Calculated properties

| Crystal | Space group | Method | Remark | Bulk elastic modulus [GPa] |
|---|---|---|---|---|
| monoclinic AlGaO3 | C2/m | r2SCAN | - | 195 |
| Sc2ZrZn | P4/mmm | PET-OMat-S (machine-learned potential) | - | 69 |
| HfNbSe2Te2 | P-3m1 | rVV10 | - | 36 |
| Hf2TaNbC4 | I4/mmm | PBEsol | - | 291 |
| InBPAs | Pmm2 | PBEsol | - | 90 |
| In5P2AsSb2 | R3m | MACE-MPA-0 (machine-learned potential) | - | 50 |
| NaCP | Cc | PET-OMat-S (machine-learned potential) | - | 8 |
| Lu2Mn3NiGe4 | C222 | SevenNet-0 (machine-learned potential) | - | 111 |
| Sc2TiNb3Mo3Ga3 | Cmm2 | PBEsol | doubtful: it relaxed to a cell whose proportions differ from the given one's by over 8% | 147 |
| Tl2ZnSiTe4 | I-42m | PBEsol | - | 29 |
| MgNiPd2 | P4/mmm | HSE06 | - | 137 |
| Cs2YSbTe4 | P2/m | PET-OMat-S (machine-learned potential) | - | 25 |
| Sr2TiNbO6 | I4/m | PBEsol | - | 179 |
| CaLaZn | I4mm | PBEsol | - | 32 |
| Zn2CuAl | Cmmm | PET-OMat-S (machine-learned potential) | - | 85 |
| Ga5C3N | P63mc | PET-MAD-S 1.6 (machine-learned potential) | - | 150 |
| WCu5Al4 | P4/mmm | SevenNet-l3i5 (machine-learned potential) | doubtful: it relaxed to a cell whose proportions differ from the given one's by over 8% | 130 |
| GaSbO4 | F-43m | WC | - | 82 |
| NbNiB4 | Cmmm | PBEsol | - | 277 |
| RbSrRhF6 | P312 | PET-MAD-S 1.6 (machine-learned potential) | - | 52 |
| Ti3Au | P4/mmm | PBEsol | - | 137 |
| Ti4RhPd | P4/mmm | HSE06 | - | 165 |
| Pt4NiAu | P4/mmm | PBEsol | - | 251 |
| InAl6P6As | R3m | PBEsol | - | 81 |
| Ge2MgS2Te | P3m1 | PBEsol | - | 52 |
| ZrAuGa | P63mc | PBEsol | - | 137 |
| K2HfCl4Br2 | I4/m | PET-OMAD-S (machine-learned potential) | - | 11 |
| CsYCdI6 | P312 | PBE0-1/3 | - | 10 |
| CuSiAsS | R3m | SevenNet-0 (machine-learned potential) | - | 69 |
| Y2CuIn | P4/mmm | PET-OMAD-S (machine-learned potential) | - | 64 |
| LaCuPdIn | R3m | PET-OMat-S (machine-learned potential) | - | 65 |
| Li2CaMgCl6 | R3 | PET-MAD-S 1.6+D3(BJ) (machine-learned potential) | - | 35 |